formula; case; method; remark; result
gaseous CH3C≡CH; name: propyne; ωB97M-V without VV10//ωB97X-D3(BJ); -; "dipole moment 0.81 D; mean static electronic polarizability 5.44 Å³"
gaseous ZrCpBr3; name: tribromo(cyclopentadienyl)zirconium; ωB97M-V without VV10//ωB97X-D3(BJ); -; dipole moment 4.33 D
gaseous NiCl2(OMe2); -; PBE0-D3(BJ); -; "dipole moment 5.31 D; HOMO energy -7.93 eV; calculated HOMO-LUMO gap 4.39 eV; zero-point energy 221.7 kJ/mol; standard entropy at 298 K 424 J/(mol K); harmonic wavenumber of the strongest infrared band 457 cm-1"
gaseous NbCl5, the monomer of Nb2Cl10; from the crystal with space group C2/m, 3 formula units per primitive cell; rev-vdW-DF2; -; "dipole moment 0.00 D; lowest harmonic wavenumber 57 cm-1"
gaseous CClBr; name: bromochloromethylene; ωB97M-V without VV10//ωB97X-D3(BJ); -; "dipole moment 1.15 D; mean static electronic polarizability 7.66 Å³"
isolated neutral Mg–Ag atom pair; lowest state found, positive when the dipole vector (− to +) points toward Ag; scalar-relativistic r2SCAN; -; "dipole moment (1.8 Å apart) -0.50 D; dipole moment (2 Å apart) -0.58 D; dipole moment (2.2 Å apart) -0.69 D; dipole moment (2.4 Å apart) -0.85 D"
gaseous Ru(PMe3); name: (trimethylphosphine)ruthenium; ωB97M-V without VV10//ωB97X-D3(BJ); -; dipole moment 0.97 D
gaseous ZrBr3; -; PBE0-D3(BJ); -; "dipole moment 0.00 D; HOMO energy -6.24 eV; calculated HOMO-LUMO gap 3.51 eV; zero-point energy 6.1 kJ/mol; standard entropy at 298 K 370 J/(mol K); harmonic wavenumber of the strongest infrared band 318 cm-1"
gaseous ReCl3; -; PBE0-D3(BJ); a ground state's spin is unsure; "dipole moment 0.93 D; HOMO energy -6.88 eV; calculated HOMO-LUMO gap 3.17 eV; zero-point energy 8.7 kJ/mol; standard entropy at 298 K 361 J/(mol K); harmonic wavenumber of the strongest infrared band 407 cm-1"
gaseous Fe(CO)3; name: tricarbonyliron; ωB97M-V without VV10//ωB97X-D3(BJ); -; dipole moment 1.19 D
gaseous SiF2(SH); name: difluoro(sulfanyl)silicon; ωB97M-V without VV10//ωB97X-D3(BJ); -; dipole moment 1.75 D
an isolated pair of neutral Ni and Cs atoms; lowest electronic state found, positive if the Cs end is positive; scalar-relativistic r2SCAN; -; "dipole moment (0.3 Å apart) -1.06 D; dipole moment (0.35 Å apart) 0.80 D; dipole moment (0.4 Å apart) -0.75 D; dipole moment (0.45 Å apart) -0.14 D; dipole moment (0.5 Å apart) -0.34 D; dipole moment (0.6 Å apart) -1.36 D"